Computed values

According to r2SCAN, the neutral Pd vacancy (V_{Pd}) (11-fold site) in Pd₈As₂P (P1̄) (33-atom supercell, elemental reference states) has a formation energy of 0.41 eV.
At the PET-OMAD-S (machine-learned potential) level, a neutral Sb vacancy in Zr5Sb3P (P63/mcm) (36-atom cell, from the pure elements) shows a formation energy of 3.10 eV.
According to PBEsol, a neutral Fe-on-Ta antisite defect (Fe_{Ta}) in Ta₂FeBa₃O₉ (P3̄m1) (30-atom supercell, elemental reference states) has a formation energy of 5.53 eV.
According to r2SCAN, the neutral O vacancy (V_{O}) in Hf₄O (Pm3̄m) (in the hafnium-rich limit, using a cell of 40 atoms) has a formation energy of 0.42 eV.
According to PBEsol, a neutral Al-on-In antisite defect (Al_{In}) in AlIn₂Sc₅N₈ (C222) (48-atom supercell, elemental reference states) has a formation energy of -2.86 eV.
According to HSE06, the neutral Si vacancy (Vac_{Si}) in VSr₃Si₂O₈ (P3̄m1) (42-atom supercell, elemental reference states) (remark: doubtful: it includes the strain energy of another functional's geometry) has a formation energy of 6.57 eV.
According to r²SCAN+D3(BJ)-ATM, the neutral As vacancy (V_{As}) (site 3 of 3) in GaIn₄As₃Sb₂ (Cm) (30-atom supercell, elemental reference states) (remark: doubtful: it includes the strain energy of another functional's geometry) has a formation energy of 2.77 eV.
At the HSE06 level, the neutral Cu vacancy (V_{Cu}) in MnCuYGe₂ (I4̄m2) (25-atom supercell, elemental reference states) (remark: doubtful: it includes the strain energy of another functional's geometry) shows a formation energy of 1.04 eV.
According to HSE06, a neutral Se vacancy (site 1 of 3) in Cd3ZnSe3Te (Pmm2) (32-atom cell, from the pure elements) (remark: doubtful: it includes the strain energy of another functional's geometry) has a formation energy of 3.15 eV.
According to HSE06, a neutral Ge-on-Ru antisite defect (Ge_{Ru}) in CoRuMgGe (F4̄3m) (32-atom supercell, elemental reference states) (remark: doubtful: it includes the strain energy of another functional's geometry) has a formation energy of 1.99 eV.
At the MACE-MPA-0 (machine-learned potential) level, the neutral Ni vacancy (V_{Ni}) (8-fold site) in Ga₆Ni₄Y (P6̄m2) (33-atom supercell, elemental reference states) shows a formation energy of 1.16 eV.
At the mBEEF level, a neutral Ti-on-Zr antisite defect (Ti_{Zr}) (site 1 of 3) in TiZr₅N₆ (P3̄m1) (36-atom supercell, elemental reference states) (remark: doubtful: it includes the strain energy of another functional's geometry) shows a formation energy of 0.39 eV.
According to LDA, the neutral Cl self-interstitial (Clᵢ) in Sr₃AsClBr₂ (P4/mmm) (28-atom supercell, elemental reference states) (remark: doubtful: it includes the strain energy of another functional's geometry) has a formation energy of -2.33 eV.
According to r²SCAN+SOC, a neutral Ti-on-Al antisite (site 1 of 3) in Ti4TaAl5 (P2/m) (30-atom cell, from the pure elements) (remark: doubtful: it includes the strain energy of another functional's geometry) has a formation energy of 1.00 eV.
According to PBEsol, a neutral Ti vacancy (site 1 of 2) in Ti3NbPt12 (P4/mmm) (32-atom cell, from the pure elements) has a formation energy of 2.83 eV.
According to PET-MAD-S 1.6 (machine-learned potential), the neutral Nb vacancy (V_{Nb}) in Co₅RuWNb (Pmm2) (32-atom supercell, elemental reference states) has a formation energy of 3.95 eV.
At the PBEsol level, the neutral Ir vacancy (V_{Ir}) (site 2 of 2) in Ir₂RuWO₈ (Cmm2) (24-atom supercell, elemental reference states) shows a formation energy of 0.57 eV.
At the PET-OMAD-S (machine-learned potential) level, the neutral In vacancy (V_{In}) (site 1 of 3) in AlGa₂In₃As₆ (Pm) (24-atom supercell, elemental reference states) shows a formation energy of 2.93 eV.
According to r2SCAN, the neutral Ti vacancy (V_{Ti}) in full-Heusler AlMn₂Ti (32-atom supercell, elemental reference states) (remark: doubtful) has a formation energy of 2.23 eV.
According to PBEsol, a neutral N interstitial in SrHf3N4 (P63/mmc) (48-atom cell, from the pure elements) has a formation energy of 2.07 eV.
At the PET-OMat-S (machine-learned potential) level, the neutral Co self-interstitial (Coᵢ) in In₂CoSc₃ (P4/mmm) (24-atom supercell, elemental reference states) shows a formation energy of 1.32 eV.
According to r2SCAN, a neutral Ge-on-Pd antisite (4-fold site) in CaPd2GaGe (P4/nmm) (30-atom cell, from the pure elements) has a formation energy of 1.07 eV.
According to r²SCAN+D4, the neutral Au vacancy (V_{Au}) (site 2 of 3) in InAu₅ (P2/m) (in the gold-rich limit, using a cell of 36 atoms) has a formation energy of 0.34 eV.
At the HSE06+D3(BJ) level, a neutral La vacancy in La2SeF2Cl2 (R-3m) (28-atom cell, from the pure elements) (remark: doubtful: it includes the strain energy of another functional's geometry) shows a formation energy of 10.53 eV.
According to r2SCAN, the neutral Au vacancy (V_{Au}) in AuPdCa₂ (P4/mmm) (32-atom supercell, elemental reference states) has a formation energy of 1.39 eV.
At the HSE06 level, the neutral Ag vacancy (V_{Ag}) in AgCoBa₂N (P4/mmm) (30-atom supercell, elemental reference states) (remark: doubtful: it includes the strain energy of another functional's geometry) shows a formation energy of 0.22 eV.
At the PET-OMat-S (machine-learned potential) level, the neutral S vacancy (Vac_{S}) (site 6 of 7) in VW₃S₇Se (P3m1) (36-atom supercell, elemental reference states) (remark: doubtful: it includes the strain energy of another functional's geometry) shows a formation energy of 3.12 eV.
At the r²SCAN+D4+SOC level, the neutral As self-interstitial (Asᵢ) in Bi₄As₃ (R3̄m) (in the bismuth-rich limit, using a cell of 28 atoms) (remark: doubtful: it includes the strain energy of another functional's geometry) shows a formation energy of 0.62 eV.
At the HSE06 level, neutral interstitial H (Hᵢ) in Al₃InPAs₃ (P3m1) (48-atom supercell, elemental reference states) (remark: doubtful: it includes the strain energy of another functional's geometry) shows a formation energy of 2.04 eV.
According to r²SCAN+SOC, the neutral Te vacancy (V_{Te}) (site 2 of 3) in Sc₅SbTe₅ (P1̄) (33-atom supercell, elemental reference states) (remark: doubtful: it includes the strain energy of another functional's geometry) has a formation energy of 3.83 eV.
At the PBEsol level, a neutral In vacancy (site 1 of 4) in CaCu4In8 (C2/m) (26-atom cell, from the pure elements) shows a formation energy of 0.37 eV.
According to r²SCAN+SOC, a neutral Y-on-Al antisite defect (Y_{Al}) in Al₂Cu₃Y (P6/mmm) (54-atom supercell, elemental reference states) (remark: doubtful: it includes the strain energy of another functional's geometry) has a formation energy of 1.95 eV.